r2SCAN gives ordered PtS0.5Se1.5 (space group Pm) a calculated energy band gap of 0.00 eV.
r2SCAN predicts that MgCdHgTe3 (space group C222) has a theoretical density of 5.723 g cm⁻³, a mean nearest-neighbour distance of 2.818 Å, a cell length a of 6.546 Å, a b-axis lattice constant of 19.52 Å, a unit cell dimension c of 6.541 Å and a mean Hg–neighbor distance (4 nearest neighbors) of 2.850 Å.
PET-MAD-S 1.6 (machine-learned potential) predicts that SnPtTe4(1 1 0) surface (space group Imma) (8.5 Å film) has a γ_surf of 0.31 J/m^2.
PBE+D3(BJ) predicts that a substitutional Se impurity at the Cl site in CdCl2-type NiCl2 (under -4.5% of biaxial strain in the (0001) plane, 4.17% Se) has a cell length a of 3.293 Å, a unit cell dimension c of 17.65 Å, an average nearest-neighbor distance at the 3-coordinate dopant site of 2.357 Å and a volume change per atom of 0.229 %.